Calculated properties

* rutile stannic oxide [P4_2/mnm, No. 136], P_O defect: r2SCAN with HSE06 band edges (remark: a further charge may be stable; a charge may not be stable; this method missed its lab check) maximum stable charge state 5 e
* Ge(111) with one Cl bonded to every outermost Ge atom, etch step (*Ge)3GeCl + Cl(g) → (*Ge)2GeCl2 + *Ge• (Cl• breaking the Ge-Ge back bond), surface area of 1.25 nm² per cell: r2SCAN+rVV10 (remark: without the halogen atom's spin-orbit coupling) ZPE correction to the adsorption energy before reaction 0.01 eV
* bare TiN(100) slab, tricarbonyl(trimethylenemethane)ruthenium adsorbed on a full inhibitor layer of acetylacetone (enol) (bound by Hacac → C5H7O2* + ½ H2; 3.4 per nm²), less one molecule per cell,, A = 1.78 nm² per cell: rev-vdW-DF2//r2SCAN+rVV10 (remark: not checked against measurements; its electronic state is in doubt) energy of molecular adsorption, with negative values meaning bound -0.32 eV
* β-Si3N4 [P63/m], interstitial Ag, net spin 0 μB at charge +1 and 1 μB at charge 0: HSE06 (remark: such values missed their lab check) emission linewidth at 0 K for hole capture by the 0 charge state 0.61 eV
* the gas-phase protolysis CoCp2 + HCOOH → Co(HCOO)Cp + CpH: ωB97X-D3(BJ) new Co–O bond length in the first product 2.07 angstrom, first-product Mayer bond order for the newly created Co–O bond 0.98, Hirshfeld charge of Co in the first product 0.38 e, d(H–C) of the new bond in the second product 1.11 angstrom, second-product Mayer bond order for the newly created H–C bond 0.92
* bare W(110) surface, reaction Mo(cht)(CO)3 → Mo(cht)(CO)2* + CO* (Mo(cht)(CO)3 = tricarbonyl(cycloheptatriene)molybdenum) at a full inhibitor layer of acetic acid (bound by AcOH → C2H3O2* + ½ H2; 7.4 per nm²), less one molecule per cell,, A = 1.48 nm² per cell: rev-vdW-DF2//r2SCAN+rVV10 (remark: not checked against measurements; a lower path may exist; an unconfirmed saddle) transition-state energy relative to the separated reactants 1.66 eV, E_a from the adsorbed state 2.11 eV, ΔE_TS = E_TS(with inhibitor) − E_TS(without inhibitor), best site on each surface 6.88 eV
* α-cristobalite SiO2(101) surface with 4.9 Si-H groups per nm², reaction Si-H* + MoOCl4 → Si-(MoOCl4·H)*, A = 1.63 nm², P = 10 Pa: transition-state theory on optB88-vdW//r2SCAN+rVV10 (remark: r2SCAN+rVV10 missed its lab check on sticking probabilities; with estimated vibrations) common logarithm of the forward reaction rate coefficient (per second, from the adsorbed state) at 250 °C -0.6
* gas-phase dissociative ionization e⁻ + Me2S2 → SMe⁺ + SMe + 2 e⁻, parent molecule: dimethyl disulfide: ωB97M-V//ωB97X-D3(BJ) (remark: not checked against measurements) thermochemical threshold at 0 K 11.93 eV
* the gas-phase reaction HfCp2Cl2 + Si(NH2)3 → HfCp2Cl + SiCl(NH2)3, second reactant: a molecular model of a K centre, which is a threefold Si with an unpaired electron; surface modeled: silicon nitride: transition-state theory with Eckart tunneling on PW6B95-D3(BJ)//ωB97X-D3(BJ) (remark: not checked against measurements; a far lower saddle may exist; another path may be far faster; strong spin-orbit coupling is left out) log10 k_HPL at 100 °C (k in cm³/molecule/s) -16.6, log10 k_HPL at 200 °C (k in cm³/molecule/s) -16.4, log10 k_HPL at 300 °C (k in cm³/molecule/s) -16.3, log10 k_HPL at 400 °C (k in cm³/molecule/s) -16.2
* aqueous-phase scission of the Si-O linkage by H3PO4 in the Si(CH3)3-OSiH3 cluster representing a low-κ SiCOH dielectric, 1 M etchant, +3 explicit H2O, direct reaction, no adduct formed: r2SCAN-D4/SMD//B3LYP-D4 (remark: this method missed its lab check) G(reactant complex) − G(separated reactants) at 25 °C 22.8 kJ mol⁻¹, Gibbs free energy of the transition state (Si–O formation, Si–O cleavage and 3 H transfers) relative to the separated reactants at 25 °C 103.8 kJ mol⁻¹, relative Gibbs energy of the post-reaction complex (25 °C, separated reactants as zero) 7.3 kJ mol⁻¹
* monoclinic (P21/c) Hf0.5Zr0.5O2 with Sc on 12.5% of the cation sites and Nb on 12.5% of the cation sites, stress-free, one quasi-random Hf12Zr12Sc4Nb4O64 cell: r2SCAN+rVV10 (remark: not checked against measurements) smallest pseudocubic lattice constant 5.081 angstrom, middle pseudocubic lattice parameter 5.182 angstrom, maximum pseudocubic lattice parameter 5.251 angstrom
* gaseous RuFCl, name: chlorofluororuthenium: binary-encounter-Bethe (BEB) theory on Hartree-Fock orbitals with an ωB97M-V threshold (remark: not checked against measurements; Hartree-Fock's electronic state may differ from DFT's) Maxwellian electron-impact ionization rate coefficient at T_e = 2 eV 1.2e-16 m³/s, Maxwellian electron-impact ionization rate coefficient at T_e = 3 eV 1.2e-15 m³/s, Maxwellian electron-impact ionization rate coefficient at T_e = 5 eV 9e-15 m³/s, Maxwellian electron-impact ionization rate coefficient at T_e = 10 eV 5.2e-14 m³/s
* the aqueous equilibrium [WO2(OH)2(H2O)2] + C2H4O2 ⇌ [WO2(C2H4O2)(OH)2(H2O)] + H2O, ligand, in any protonation state: acetate: PBE0-D3(BJ)/SMD//B3LYP-D4 with no outer waters (remark: not checked against measurements, and ωB97M-V/SMD's mean absolute error on binding constants is 8.1 log units) decimal logarithm of the equilibrium constant K at 25 °C 0.6
* CH2 adsorbed on Si-terminated IrSi(011) (axes b < a < c): optB88-vdW//rev-vdW-DF2 (remark: the same calculation in rev-vdW-DF2 missed its lab check) ΔE_f [CH4(g)/H2(g) reference] 0.81 eV
* amorphous indium-gallium oxide (1:2 In:Ga), O atom (neighbours Ga at 1.92 Å (which has 5 O), In at 2.12 Å (6 O), In at 2.12 Å (4 O); 4.43 Å from the defect) at an O vacancy holding one H (charge 0; as H on metal; the missing O was bonded to 1 In and 2 Ga; nearest metals Ga at 1.6 Å, Ga at 1.7 Å, In at 2.9 Å, Ga at 3.1 Å and Ga at 3.2 Å): LAK on r2SCAN geometries (remark: a learned potential made the glass; this form is never the stable one in HSE06) spin-up minus spin-down s-electron count in the atomic PAW sphere 0.006 electrons, p-orbital spin population in the atom's PAW sphere 0.058 electrons
* oxygen interstitial defect in a-In-Zn-O, In/Zn = 1/3, average over sites, Fermi energy at the conduction band bottom, with respect to ½O2: DD-PBE0 (remark: a learned potential made the glass; not checked against measurements, and a related check on crystals missed) energy of formation for charge state 0 0.83 eV, energy of formation for charge state -2 -0.87 eV
* Cl-adatom defect on free-standing monolayer PdSe2 in the pentagonal phase: r2SCAN+rVV10 (remark: not checked against measurements) binding energy of the free neutral atom to the sheet (positive if bound) 1.59 eV
* monoclinic (P21/c) ZrO2 with Lu on 12.5% of the cation sites and Ta on 12.5% of the cation sites, stress-free, one quasi-random Zr24Lu4Ta4O64 cell: r2SCAN average clamped static dielectric constant 20.4, lowest principal static dielectric constant at constant strain 16.5, intermediate principal static dielectric constant (strain-clamped) 21.4, maximum principal value of the clamped static dielectric tensor (constant strain) 23.3
* SiBr4_ads → SiBr3_ads + Br_ads on silicon-terminated TaSi2(10-12): r2SCAN+rVV10//rev-vdW-DF2 (remark: not checked against measurements) ΔE_rxn (species adsorbed separately) -1.38 eV
* wurtzite AlN with Sc on 33.3% of the cation sites, (0001) film at -1% biaxial strain, one quasi-random Al32Sc16N48 cell: r2SCAN (remark: not checked against measurements) longitudinal bulk acoustic wave velocity along the c axis, open circuit 9.05 km/s
* the gas-phase dissociative ionization e⁻ + HfCp(NMe2)3 → Hf(NMe2)3 + Cp⁺ + 2 e⁻: r2SCAN-D4//ωB97X-D3(BJ) (remark: not checked against measurements) thermochemical threshold at 0 K 12.32 eV
* YRe4Si2 [P42/mnm], r2SCAN structure: r2SCAN with spin–orbit coupling areal ballistic conductance for transport normal to the (001) plane 0.560 ×10¹⁵ S/m², areal ballistic conductance for transport normal to the (100) plane 0.323 ×10¹⁵ S/m², areal ballistic conductance for transport normal to the (110) plane 0.309 ×10¹⁵ S/m², areal ballistic conductance for transport normal to the (101) plane 0.528 ×10¹⁵ S/m², areal ballistic conductance for transport normal to the (111) plane 0.503 ×10¹⁵ S/m²
* P42/nmc-phase ZrO2 (tetragonal), epitaxially strained to the (011) plane of the polar phase at 0% biaxial strain, in its own lowest-energy orientation: r2SCAN+rVV10 cell volume divided by the number of cation sites 33.92 Å^3, in-plane film stress, averaged over the two in-plane directions (tensile > 0) 1.8 GPa
* the gas-phase dissociation B(OH)2 → B(OH) + OH: PBE0-D3(BJ)//ωB97X-D3(BJ) (remark: not checked against measurements) BDE at 0 K 4.38 eV
* layered hexagonal (held flat) Zn0.67Mg0.33O with uncompensated vacancies on 2.08% of the O sites, relaxed lattice parameters and positions (zero stress), one Zn32Mg16O47 SQS, no configurational averaging: r2SCAN (remark: not checked against measurements) relative energy with respect to the wurtzite phase 57.1 meV per formula unit
* gaseous cyclohexene, C atom (bonded to 2 H and 2 C; C-C 1.50 to 1.53 Å; one of 2 alike), isolated molecule: HSE06 ΔSCF on r2SCAN+rVV10 geometries C 1s BE (vs. E_vac, one-point calibration to experiment) 290.53 eV, C 1s core-level shift with respect to C bound to 4 H atoms in gaseous CH4 -0.31 eV
* vacancy-compensated, anion-doped Pca2₁ HfO2 with N on 6.25% of anion sites and 3.12% of O sites empty, variable-cell relaxation to zero stress, Hf32O58N4 supercell: PBEsol average clamped static dielectric constant 25.3, low-frequency dielectric constant along [100], the long axis, at constant strain 21.1, constant-strain static dielectric constant, b-axis component 26.6, static dielectric constant parallel to the polarization axis c at constant strain 28.2
* m-hafnium dioxide, Ru_Hf defect, charge -1, spin 1/2, about C1 symmetry, nucleus: Hf with 7 O at 2.04 to 2.24 Å, 3.15 Å from the atom with the most spin: r2SCAN on HSE06 geometries integrated spin magnetization in the atom's Voronoi volume 0.001 electrons
* gas-phase ligand exchange CoCp2 + AlCl3 → CoCpCl + AlCpCl2: r2SCAN-D4//ωB97X-D3(BJ) (remark: not checked against measurements) ΔH of reaction at 298 K 93.8 kJ mol⁻¹
* gaseous Ru(allyl)Br, name: (allyl)bromoruthenium: r2SCAN-D4//ωB97X-D3(BJ) (remark: not checked against measurements; a ground state's spin is unsure) adiabatic ionization energy 7.69 eV
* MoOI adsorbed on Si-terminated t-MoSi2(112): detailed balance with unit sticking on r2SCAN+rVV10//rev-vdW-DF2 (remark: the same calculation in rev-vdW-DF2 missed its lab check on binding energies) desorption rate constant at 200 °C, log10(k/s⁻¹) -43.6, desorption rate constant at 300 °C, log10(k/s⁻¹) -32.7, desorption rate constant at 400 °C, log10(k/s⁻¹) -25.1
* single iridium adatom on copper (100) subjected to 1.5% in-plane biaxial compression: RPBE (remark: the same calculation in r2SCAN+rVV10 missed its lab check on metal adatoms) adatom adsorption energy E_ads (gas-phase atom as zero, negative if bound) -4.278 eV